DFT results

Na3La3S3Te2Se (Cm, #8) by HISS -> transverse speed of sound in a polycrystal 2.119 km/s, elastic Debye temperature 228.5 K
Sr3CaAu2Sb2 (P-4m2) by PET-OMAD-S (machine-learned potential) -> transverse speed of sound in a polycrystal 1.859 km/s, elastic Debye temperature 202.4 K